First-principles data

r2SCAN gives an In atom (with a share of the trapped electrons; neighbours O at 2.14, 2.19, 2.31 and 2.36 Å; nearest metal In at 2.84 Å; 1.7 Å from the defect) at an O vacancy (charge 0; the missing O was bonded to 2 In and 1 Ga; nearest metals In at 1.7 Å, In at 1.7 Å, Ga at 2.6 Å, Ga at 3.1 Å and Ga at 3.3 Å) in amorphous indium gallium oxide with an atomic In:Ga ratio of 2:1 (remark: not checked against measurements; a learned potential made the glass; it may ionize in a larger cell; with the core hole its sign may differ) an initial-state In 1s binding-energy shift (relative to its element's mean in the defect-free film) of 0.01 eV and an initial-state In 1s binding-energy shift (relative to the same atom without the defect) of 0.14 eV. r2SCAN gives an In atom (bonded to 5 O; 3.91 Å from the defect) at an O vacancy (charge 0; the missing O was bonded to 2 In, 1 Ga and 1 Zn; nearest metals In at 1.4 Å, Ga at 1.6 Å, In at 2.5 Å, Zn at 2.6 Å and Ga at 3.7 Å) in amorphous In-Ga-Zn-O (In:Ga:Zn = 1:3:2) (remark: not checked against measurements; a learned potential made the glass; with the core hole its sign may differ) an initial-state In 1s binding-energy shift (relative to its element's mean in the defect-free film) of 0.01 eV and an initial-state In 1s binding-energy shift (relative to the same atom without the defect) of -0.07 eV. r2SCAN gives an In atom (bonded to 6 O; to 5 O without the defect; 3.67 Å from the defect) at interstitial H (charge -1; as H on metal; nearest metals In at 1.8 Å, Ga at 1.9 Å, In at 2.8 Å, In at 3.0 Å and In at 3.2 Å) in amorphous In-Ga-Zn-O (In:Ga:Zn = 3:1:1) (remark: not checked against measurements; a learned potential made the glass; usually not the lowest form at this charge; without the cell's charged background, about 0.2 eV higher per unit of positive charge; with the core hole its sign may differ) an initial-state In 1s binding-energy shift (relative to its element's mean in the defect-free film) of -0.20 eV and an initial-state In 1s binding-energy shift (relative to the same atom without the defect) of -0.20 eV. r2SCAN gives an In atom (bonded to 4 O; 3.39 Å from the defect) at an O vacancy (charge +2; the missing O was bonded to 2 In, 1 Ga and 1 Zn; nearest metals In at 2.0 Å, Zn at 2.3 Å, Ga at 2.3 Å, In at 2.7 Å and In at 3.4 Å) in amorphous In-Ga-Zn-O (In:Ga:Zn = 4:2:3) (remark: not checked against measurements; a learned potential made the glass; the structure isn't a minimum in HSE06; without the cell's charged background, about 0.2 eV higher per unit of positive charge; with the core hole its sign may differ) an initial-state In 1s binding-energy shift (relative to its element's mean in the defect-free film) of 0.47 eV and an initial-state In 1s binding-energy shift (relative to the same atom without the defect) of 0.15 eV. r2SCAN predicts that an In atom (with a share of the trapped electrons; neighbours O at 2.10, 2.17, 2.18, 2.41 and 2.41 Å; nearest metal In at 3.04 Å; 2.58 Å from the defect) at an O vacancy holding one H (charge -1; as H on metal; the missing O was bonded to 3 In and 1 Zn; nearest metals In at 1.7 Å, Zn at 2.1 Å, In at 2.5 Å, In at 2.6 Å and In at 3.4 Å) in amorphous In-Ga-Zn-O (In:Ga:Zn = 5:1:3) (remark: not checked against measurements; a learned potential made the glass; it may ionize in a larger cell; metals trap two of the electrons, and in HSE06 such forms are almost never as stable as charge +1; without the cell's charged background, about 0.2 eV higher per unit of positive charge; with the core hole its sign may differ) has an initial-state In 1s binding-energy shift (relative to its element's mean in the defect-free film) of -0.02 eV and an initial-state In 1s binding-energy shift (relative to the same atom without the defect) of -0.25 eV. r2SCAN gives an In atom (bonded to 6 O; 3.79 Å from the defect) at interstitial H (charge -1; as a hydroxyl; nearest metals Zn at 2.4 Å, Ga at 2.4 Å, Zn at 2.7 Å, In at 3.1 Å and In at 3.3 Å) in InGaZnO4 (amorphous) (remark: not checked against measurements; a learned potential made the glass; metals trap two of the electrons, and in HSE06 such forms are almost never as stable as charge +1; includes a lasting rearrangement of the glass; without the cell's charged background, about 0.2 eV higher per unit of positive charge; with the core hole its sign may differ) an initial-state In 1s binding-energy shift (relative to its element's mean in the defect-free film) of -0.07 eV and an initial-state In 1s binding-energy shift (relative to the same atom without the defect) of 0.19 eV. r2SCAN gives an In atom (with a share of the trapped electrons; neighbours O at 2.14, 2.14 and 2.29 Å; nearest metal Zn at 2.63 Å; 3.89 Å from the defect) at interstitial H (charge -1; as a hydroxyl; nearest metals Zn at 2.3 Å, Zn at 2.4 Å, In at 2.5 Å, Zn at 2.8 Å and Zn at 3.1 Å) in amorphous In-Ga-Zn-O (In:Ga:Zn = 1:1:2) (remark: not checked against measurements; a learned potential made the glass; metals trap two of the electrons, and in HSE06 such forms are almost never as stable as charge +1; without the cell's charged background, about 0.2 eV higher per unit of positive charge; with the core hole its sign may differ) an initial-state In 1s binding-energy shift (relative to its element's mean in the defect-free film) of 0.33 eV and an initial-state In 1s binding-energy shift (relative to the same atom without the defect) of 0.02 eV. r2SCAN predicts that an In atom (bonded to 6 O; 3.95 Å from the defect) at interstitial H (charge -1; as a hydroxyl; nearest metals In at 2.3 Å, In at 2.4 Å, In at 2.4 Å, In at 2.8 Å and In at 2.9 Å) in amorphous In-Ga-Zn-O (In:Ga:Zn = 3:1:2) (remark: not checked against measurements; a learned potential made the glass; it may ionize in a larger cell; metals trap two of the electrons, and in HSE06 such forms are almost never as stable as charge +1; without the cell's charged background, about 0.2 eV higher per unit of positive charge; with the core hole its sign may differ) has an initial-state In 1s binding-energy shift (relative to its element's mean in the defect-free film) of -0.42 eV and an initial-state In 1s binding-energy shift (relative to the same atom without the defect) of 0.06 eV. r2SCAN gives an In atom (bonded to 6 O; 2.76 Å from the defect) at an O vacancy holding two H (charge +2; as one H on metal and a hydroxyl; the missing O was bonded to 4 In; nearest metals In at 1.9 Å, In at 2.2 Å, In at 2.3 Å, In at 2.5 Å and In at 3.7 Å) in In2O3 (amorphous) (remark: not checked against measurements; a learned potential made the glass; without the cell's charged background, about 0.2 eV higher per unit of positive charge; with the core hole its sign may differ) an initial-state In 1s binding-energy shift (relative to its element's mean in the defect-free film) of 0.04 eV and an initial-state In 1s binding-energy shift (relative to the same atom without the defect) of 0.32 eV. r2SCAN predicts that an In atom (bonded to 5 O; 3.69 Å from the defect) at an O vacancy (charge +2; the missing O was bonded to 3 In; nearest metals In at 2.2 Å, In at 2.5 Å, Ga at 2.7 Å, Zn at 2.7 Å and Zn at 2.8 Å) in amorphous In-Ga-Zn-O (In:Ga:Zn = 2:1:1) (remark: not checked against measurements; a learned potential made the glass; includes a lasting rearrangement of the glass; without the cell's charged background, about 0.2 eV higher per unit of positive charge; with the core hole its sign may differ) has an initial-state In 1s binding-energy shift (relative to its element's mean in the defect-free film) of 0.53 eV and an initial-state In 1s binding-energy shift (relative to the same atom without the defect) of 0.23 eV. r2SCAN predicts that an In atom (with a share of the trapped electrons; neighbours O at 2.12, 2.14 and 2.25 Å; nearest metal In at 2.98 Å; 2.99 Å from the defect) at an O vacancy holding one H (charge -1; as H on metal; the missing O was bonded to 1 In, 1 Ga and 1 Zn; nearest metals Ga at 1.8 Å, Zn at 2.1 Å, In at 2.7 Å, In at 3.0 Å and Zn at 3.0 Å) in amorphous In-Ga-Zn oxide (In:Ga:Zn = 5:1:6) (remark: not checked against measurements; a learned potential made the glass; it may ionize in a larger cell; metals trap two of the electrons, and in HSE06 such forms are almost never as stable as charge +1; includes a lasting rearrangement of the glass; without the cell's charged background, about 0.2 eV higher per unit of positive charge; with the core hole its sign may differ) has an initial-state In 1s binding-energy shift (relative to its element's mean in the defect-free film) of 0.36 eV and an initial-state In 1s binding-energy shift (relative to the same atom without the defect) of 0.26 eV. r2SCAN gives an In atom (bonded to 5 O; 3.87 Å from the defect) at an O vacancy (charge 0; the missing O was bonded to 2 In and 2 Ga; nearest metals In at 2.1 Å, In at 2.1 Å, Ga at 2.1 Å, Ga at 2.4 Å and In at 3.5 Å) in amorphous In-Ga-Zn-O (In:Ga:Zn = 3:2:1) (remark: not checked against measurements; a learned potential made the glass; with the core hole its sign may differ) an initial-state In 1s binding-energy shift (relative to its element's mean in the defect-free film) of 0.26 eV and an initial-state In 1s binding-energy shift (relative to the same atom without the defect) of -0.03 eV.